DFT results

Ba3Mg3In2Ga [P-62m], +2% biaxial strain in the (11-20) plane; HSE06 hybrid DFT; mean density of states in a window of roughly ±0.2 eV centred on EF: 0.772 states/eV per atom; E_strain: 3.309 meV atom⁻¹; average in-plane stress (tensile positive): 0.828 GPa
Mg2ZnHg9S6Te6 [Cm]; PET-OMAD-S (machine-learned potential); formation energy: -0.3 eV atom⁻¹